Computed values

| crystal | space group | method | result |
|---|---|---|---|
| Ni3Rh3Pt2 | No. 47 | r2SCAN | avg. Bader vol. (Ni) 10.2 Å^3; avg. Bader vol. (Rh) 14.0 Å^3; avg. Bader vol. (Pt) 16.4 Å^3 |
| BaRh3Si2 | No. 74 | r2SCAN | NN Rh–Si separation 2.42 angstrom; NN Ba–Rh separation 3.23 angstrom |
| C14H10Br2CuN4 | P21/c | r2SCAN+rVV10 | ratio of bulk to shear moduli (K/G) 2.16; longitudinal elastic wave velocity (v_l) 3.54 km/s; shear wave velocity 1.90 km/s; average sound velocity 2.12 km/s; characteristic Debye temperature Θ 285 K; minimal lattice thermal conductivity (k_min) 0.83 W/(m·K) |
| Mg2ZnGa | P4/mmm | r2SCAN | spectral width of the indefinite-permittivity range 0.00 eV; absorptive part ε_2 of the interband dielectric function averaged from 800 to 2500 nm 35 |
| Na2DyYS4 | No. 10 | r2SCAN | CBM effective mass 0.57 m0 |
| CuZnAs2O7 | No. 14 | r2SCAN+U | hull distance 12 meV per atom; mass per unit volume 4.89 g/cm³ |
| NaAgMn2Br6 | No. 146 | r2SCAN+U+rVV10 | heat of formation -1.2 eV per atom |
| LaIn2Ga | P4/mmm | r2SCAN | ħω_p 5.73 eV; square root of the mean-square Fermi velocity 7.97 ×10⁵ m/s; ρλ 12.8 ×10⁻¹⁶ Ω m²; smallest intraband plasma frequency 5.10 eV; maximum Drude plasma frequency 6.02 eV; ρ_0λ along the best axis 11.7 ×10⁻¹⁶ Ω m² |
| Sr2Pt2In3 | No. 12 | r2SCAN | ħω_p (intraband, unscreened) 4.02 eV; minimum principal-axis bare plasma energy ħω_p,min 3.07 eV; energy of the lowest plasmon mode 11.32 eV; negative of the ratio of the real to the imaginary part of the permittivity at 633 nm 0.28; solar absorptance of an opaque sample 41 %; fraction of daylight transmitted by a 10-nm-thick film 29 % |
| BaSr2As4 | No. 43 | r2SCAN+rVV10 shifted to the HSE06 gap | long-wavelength index of refraction 3.17; electronic part of the relative permittivity (ε_el) 10.0; index of refraction at 589 nm 3.70; Δn (long-wavelength limit) 0.627; birefringence (λ = 589 nm) 1.287; direct absorption onset at α = 1 μm⁻¹ 1.34 eV |
| Zr2MnB2 | P4/mbm | r2SCAN | DOS at the Fermi level 0.70 per eV per atom |
| Au9Sn | No. 12 | r2SCAN | Fermi-level DOS including spin-orbit effects 0.30 per eV per atom |
| ZnInBr3 | No. 1 | r2SCAN+rVV10 | splitting of the top two valence bands 0.19 eV |
| HfMoCo4 | F-43m | r2SCAN | saturation magnetisation μ_0M_s 1.11 T; Fermi-level spin polarization -39 % |
| MgTiPt2Bi2 | No. 122 | r2SCAN | DOS at the Fermi level 0.034 per eV per atom |
| Mg2FeAsO6 | R3 | r2SCAN+U shifted to the HSE06 gap | long-wavelength index of refraction 1.97; electronic part of the relative permittivity (ε_el) 3.89; index of refraction at 589 nm 2.03; Δn (long-wavelength limit) 0.018; birefringence (λ = 589 nm) 0.019; Abbe value 22 |